First-principles data

* amorphous oxide of Ga and Zn in the atomic ratio 1:5, Zn atom (bonded to 5 O at 1.99 to 2.25 Å), defect-free, melt-quenched sample 3: LAK on r²SCAN geometries (remark: such values missed their lab check; a learned potential made the glass) nuclear quadrupole coupling constant C_Q of ⁶⁷Zn 25.6 MHz
* the reaction Al(N(CH3)2)3* + ZrF4* → Al(N(CH3)2)3F* + ZrF3* on Al-terminated D023-ZrAl3(110): rev-vdW-DF2 (remark: this method missed its lab check) reaction barrier referenced to the separately adsorbed reactants 1.59 eV
* the aqueous reaction Br2 + Se(GeH3)(GeH2OH) → SeBr(GeH3) + GeH2Br(OH), undissociated molecules at 1 mol/L in pure water, no explicit solvent: r²SCAN-D4/SMD//B3LYP-D4 (remark: checked against only a few measurements) ΔrG(25 °C) -100.6 kJ mol⁻¹
* Fe ad-cluster of 3 atoms on Ta(110), lowest-lying isomer found, unreacted with the support: r²SCAN+rVV10 (remark: this method missed its lab check) binding energy per atom relative to isolated adatoms (positive = bound) 0.17 eV, dissociation energy for loss of one atom as an isolated adatom 0.34 eV, E_form per atom (vs. bulk metal) 0.36 eV, average binding energy per atom of the supported cluster, free-atom reference (positive = bound) 4.53 eV
* amorphous oxide of In and Zn in the atomic ratio 2:1, O atom (bonded to 3 In and 1 Zn; 3.34 Å from the defect) at an O vacancy holding two H (charge +2; as one H on metal and a hydroxyl; the missing O was bonded to 4 In; nearest metals In at 2.1 Å, In at 2.3 Å, In at 2.3 Å, In at 2.7 Å and Zn at 3.7 Å): DFT-r2SCAN (remark: such values missed their lab check; a learned potential made the glass) NQCC C_Q for ¹⁷O 3.30 MHz, quadrupole asymmetry parameter η 0.42
* added Mo atom in a-CaMgSi2O6, charge state +2, EF at midgap, averaged over the lowest-energy site of each cell: PBEsol on r²SCAN geometries (remark: not checked against measurements; a learned potential made the glass; this method may prefer other sites) solution energy with bulk molybdenum as the reference state 2.54 eV, E_sol (ref. free Mo atom) -4.58 eV
* V_O defect in amorphous In-W oxide, In/W = 5/1: DFT-HSE06 (remark: a learned potential made the glass; probably too shallow; leaves out levels buried in the valence band) standard deviation over sites of the occupied Kohn-Sham defect level, charge 0 0.38 eV
* a-Al2O3/a-InGaZn4O7 stack, added Sn atom (bonded to 4 O at 2.09 to 2.44 Å; 6.7 Å into the amorphous InGaZn4O7 from the interface) at Sn on Zn's site with added H (charge +1; 6.2 Å into the amorphous InGaZn4O7 from the interface) in a stack: HSE06 ΔSCF (remark: atoms' shifts narrowly missed their lab check; one small model of the interface; includes a wider rearrangement of the stack) Sn 3d5/2 core-level binding energy referenced to the a-InGaZn4O7 VBM (calibrated against one experimental line) 484.08 eV
* zinc-blende gallium phosphide, P_Ga defect, net magnetization 0 μB (q = +2), 1 μB (q = +1): DD-r²SCAN (remark: such values missed their lab check) photoluminescence linewidth at 0 K for recombination of a conduction-band electron with the defect in charge state +2 0.14 eV, PL FWHM (0 K, hole capture, initial charge +1) 0.25 eV
* intermediate in the aqueous cleavage of the Si-C bond of SiF3-CH3 (a cluster model of a low-k organosilicate) by water, 1 further explicit water, in pure water, associative path; at this point: adduct: B3LYP-D4/C-PCM Si–O bond distance (new bond) 2.027 Å, angle between the newly bound group and the leaving group at the reaction center 87 deg
* amorphous Ga-Zn oxide (Ga:Zn = 1:2), O atom (bonded to 2 Ga and 1 Zn; 3.65 Å from the defect) at interstitial H (charge +1; as a hydroxyl; nearest metals Ga at 2.4 Å, Zn at 2.4 Å, Zn at 2.5 Å, Zn at 2.9 Å and Zn at 3.0 Å): HSE06 on r²SCAN geometries (remark: such values missed their lab check; a learned potential made the glass; includes a lasting rearrangement of the glass) NQCC C_Q for ¹⁷O 4.65 MHz
* cubic Mo3Al in Pm-3n, #223, vacancy-assisted sodium migration, replacing molybdenum, with a molybdenum-site vacancy as its partner: optB86b-vdW on r²SCAN geometries (remark: the same calculation in r2SCAN missed its lab check; an upper bound) diffusion activation energy at constant vacancy concentration 2.40 eV
* a free-standing (112) film of 8 cation layers cut from tetragonal (P42/nmc) ZrO2, indexed on a 3.6 × 3.6 × 5.2 Å cell, with 3 H2O taken up on each face per 37 Å² cell: r²SCAN+rVV10 (remark: not checked against measurements; the bare film is only metastable; it may have no barrier to the lower form; some molecules are loosely bound and turn easily; sensitive to the arrangement of H; only metastable) ionisation energy minus that of the adsorbate-free film (taken from the bulk valence band edge, mean of both sides) 0.15 eV
* aqueous Mo-O scission with HF2⁻ as the etching species (MoO2(OH)-OMoO2OH cluster for MoO3), extra explicit waters: 4, etchant: 1 M, path: new group binds to the metal first: r²SCAN-D4/SMD//B3LYP-D4 (remark: this method missed its lab check; includes the metal's uptake of water; the metal may hold too few waters; forms with a further bridge, which can be much lower, were left out) Gibbs free energy at 25 °C of the 3rd intermediate (bond uncleaved, newly coordinated non-aqua ligand on the metal) minus that of the isolated reactants -44.0 kJ mol⁻¹, G_rel of the 4th TS (Mo–O bond-breaking step, 25 °C, separated reactants as reference) -27.5 kJ mol⁻¹, G(product complex) − G(separated reactants) at 25 °C -54.2 kJ mol⁻¹
* HZO (HfZrO4) in Pc, #7, Al_Zr-Ta_Hf associate, polar orthorhombic phase, Hf and Zr in alternate (001) planes, charge +1, spin 1/2, about C1 symmetry, nucleus: O with 1 Al at 1.98 Å, 1 Zr at 2.04 Å and 1 Hf at 2.15 Å, 2.43 Å from the atom with the most spin: DD-PBE0 on HSE06 geometries (remark: a lower, rearranged state exists) isotropic ¹⁷O hyperfine constant A_iso -23.7 MHz, uniaxial hyperfine constant b of the oxygen-17 nucleus (A∥ = a + 2b) -22.4 MHz, ¹⁷O NQCC -1.57 MHz, spin-up minus spin-down electron count in the atom's Voronoi cell 0.133 electrons
* HfO2/SiO2 on (001) Si0.75Ge0.25 coherently strained to silicon, Si atom (bonded to 1 H at 1.48 Å, 2 Si at 2.32 to 2.33 Å and 1 Ge at 2.38 Å; bonded to the added H; 1.6 Å into the Si0.75Ge0.25 from the Si0.75Ge0.25/SiO2 interface at the channel's upper face) at a Si vacancy with added 3 H (charge 0; spin moment 1 μB; 2.9 Å into the Si0.75Ge0.25 from the Si0.75Ge0.25/SiO2 interface at the channel's upper face) in a stack: HSE06 ΔSCF (remark: atoms' shifts narrowly missed their lab check; one small model of the interface; the alloy is an ordered stand-in; the mean of any spin-split line; the frozen core made Si's shifts 12% too large in test molecules) defect-induced shift in the Si 2p binding energy of the same atom -0.01 eV
* oxidation of the Ge–Si bond in the SiGe cluster model Ge(SiH3)2(OH)-SiH3 by H2O2 in aqueous solution, microsolvated by 3 additional H2O, c(etchant) = 1 mol/L, oxidation in multiple steps: PBE0-D3(BJ)/SMD//B3LYP-D4 (remark: this method missed its lab check) relative Gibbs free energy of Int1 (bond unbroken, 25 °C, separated reactants = 0) 73.7 kJ mol⁻¹, ΔG(Int2) relative to separated reactants at 25 °C, with the bond still whole 53.9 kJ mol⁻¹, I3 Gibbs energy relative to the reactant asymptote, bond broken with nothing substituted in its place, 25 °C 53.9 kJ mol⁻¹, Gibbs energy of the fourth transition state relative to the separated reactants (Ge-O forms and O-O breaks, 25 °C) 81.5 kJ/mol, G(product complex) − G(separated reactants) at 25 °C -407.2 kJ mol⁻¹
* c-boron nitride, Mg_i defect, neutral defects at 1e20 cm⁻³: HSE06 (partly with r²SCAN force constants) + T-matrix and Boltzmann transport (remark: the same calculation in r2SCAN missed its lab check; from a small supercell, whose images affect the defect strongly) κL reduction at 300 K 70 %, increase in inverse thermal conductivity at 300 K 2.6 m K/kW
* cubic Y2O3 in Ia-3, Si on Y's site, charge +2, spin 1/2, on the Y site with 6 O at a mean 2.28 Å, about C1 symmetry, nucleus: O with 1 Si at 1.68 Å and 3 Y at 2.53 to 2.79 Å, 2.92 Å from the atom with the most spin: DD-PBE0 on HSE06 geometries isotropic ¹⁷O hyperfine constant A_iso -2.79 MHz, uniaxial hyperfine constant b of the oxygen-17 nucleus (A∥ = a + 2b) -4.84 MHz, ¹⁷O NQCC -4.05 MHz, spin-up minus spin-down electron count in the atom's Voronoi cell 0.025 electrons
* zinc-blende ZnSe in F-43m, #216, As_Se defect, charge state -1, free-carrier scattering neglected, defect concentration 1 × 10²⁰ cm⁻³: HSE06 (partly with r²SCAN force constants) + T-matrix and Boltzmann transport (remark: the same calculation in r2SCAN missed its lab check on dopants that give free carriers; the defect's scattering is probably a little low; the change in the bonds probably reaches beyond the atoms calculated) lattice thermal conductivity κL at 300 K including only the force-constant perturbation of the defect 16.5 W/mK
* orthorhombic palladium monosilicide (PdSi) in Pnma, #62, self-supporting film (orientation (100), thickness 0.84 nm), 12-atomic-layer slab, both surfaces Si-terminated, unrelaxed spacing of 0.97 Å to the subsurface Pd layer, T = 300 K, transport along [010]: DFT-r2SCAN (remark: not checked against measurements) conductance per unit width in the ballistic limit 4.93 G₀/nm, conductance per unit cross-section in the ballistic limit 0.456 ×10¹⁵ S/m², ratio of ballistic conductance per cross-sectional area to that of the bulk 0.927, relative conductivity σ/σ_bulk (constant-τ approximation, same τ for both) 0.735
* solid Fe(C7H5Cl2)(C5H5) (C7H5Cl2 has SMILES ClC(Cl)=C[c-]1cccc1), molecular crystal, sp. gr. P21/c, Z(primitive) = 4: rev-vdW-DF2 (remark: this method missed its lab check on differences between like compounds; probably too high, as the crystal has no thermal expansion or disorder) S_gas − S_solid at 298 K and 1 bar 225 J/(mol K)
* subsurface P_i in NbSi2(10-12) (Si termination), 1.0 × 10¹⁴ P atoms/cm², most stable position in the 2.15–4.3 Å depth range: BEEF-vdW on rescaled rev-vdW-DF2 geometries (remark: the same calculation in rev-vdW-DF2 missed its lab check on pure metals; metastable, as a structure with a displaced host atom lies over 1 eV lower) P absorption energy E_abs referenced to gas-phase PH3 − 3/2 H2 (negative values are exothermic) 2.46 eV, relative energy vs. surface P 3.84 eV
* gas-phase dissociative electron attachment e⁻ + AsMe2(NEt2) → AsMe2⁻ + NEt2: CCSD(T)//ωB97X-D3(BJ) (remark: not checked against measurements) thermodynamic threshold energy at 0 K 1.75 eV
* bare Al(111), ordered monolayer of the thiol C8H18S (R-SH → RS* + ½ H2, R = octyl), 4.84 molecules per nm², 1 per cell: rev-vdW-DF2 (remark: not checked against measurements) substrate workfunction (WF) before SAM deposition 4.30 eV
* a shorted capacitor of tetragonal (P4mm) PbTiO3 (001) between Au(001) electrodes, 17 cation planes thick, ending in TiO2, fcc Au strained to fit the film, abrupt single-domain model: HSE06 band edges on the r²SCAN+rVV10 line-up (remark: this method missed its lab check; the electrode is strained by up to 5.7%; sensitive to the k-mesh; a band edge is near the Fermi level in r2SCAN+rVV10, so carriers may spill into the film) φBn at the interface where P points from the electrode into the film 1.64 eV, conduction-band offset from the electrode Fermi level (P toward the interface) 0.74 eV, hole injection barrier at the electrode from which the polarization points away 1.26 eV, hole injection barrier at the electrode to which the polarization points 2.16 eV
* cubic magnesium oxide (MgO) in Fm-3m, #225, Re_Mg defect, net magnetization 2 μB (q = +1), 1 μB (q = 0): DD-r²SCAN mass-weighted structural difference ΔQ = (Σ mi ΔR_i²)^½ between charge states +1 and 0 1.10 amu^½ Å, maximum displacement of any atom between the q = +1 and q = 0 geometries 0.10 Å
* GaAs in F-43m, Ga vacancy at the As core of the Frank partial of vacancy type, Burgers vector 1/3⟨111⟩, line along ⟨110⟩, fault plane (111), lowest core structure found, one defect per 16.0 Å of line: DFT-r2SCAN (remark: not checked against measurements; includes the potential of a charged line, which depends on the cell) ε(0/-1) − E_VBM,bulk at the core 0.35 eV
* amorphous Ga-Zn oxide (Ga:Zn = 2:1), O atom (neighbours Ga at 1.81 Å (which has 4 O), Ga at 1.84 Å (5 O), Zn at 2.06 Å (4 O)), defect-free, quenched sample 8, 1 eV broadening, energy scale calibrated to ZnO's measured peak: r²SCAN with a full core hole (remark: not checked against measurements; a learned potential made the glass) O K-edge XAS peak cross-section (1st of 2 peaks) 1.13 Mb, maximum cross-section σ_max of O K-edge absorption peak 2 of 2 1.15 Mb
* clean Mo(110) surface, C atom (in C2H6Al; bonded to 3 H and Al, and to Mo of the surface) of the adsorbed product of the step AlHMe2 → AlMe2* + H*, coverage 0.89 × 10¹⁴ cm⁻²: PBEsol ΔSCF on r²SCAN+rVV10 geometries (remark: not checked against measurements; the product may have lower forms) core-level C 1s binding-energy shift (relative to C bonded to 3 H and Al in gaseous AlHMe2, after adding the adsorbate-free surface's work function) -1.55 eV
* elementary step *SiCl2I → *SiCl2 + *I on the Ni/Si-terminated (010) facet of NiSi in the cell setting with b < a < c: rev-vdW-DF2 breaking Si-I bond distance at the TS 3.18 Å, transition-state imaginary-mode wavenumber with immobile slab atoms, sign dropped 40 cm⁻¹, net Bader charge of the adsorbate at the transition state -0.29 e, ΔE_ZPE‡ for the forward reaction -0.02 eV
* tetragonal iridium oxide (IrO2) in P4_2/mnm, #136, Be_i migration: DFT-r2SCAN Bader charge on Be at the saddle point 1.75 e, Be magnetic moment at the saddle point 0 μ_B, relaxation volume at the saddle point 7.4 Å3, d_min(Be-O) at the TS 1.54 Å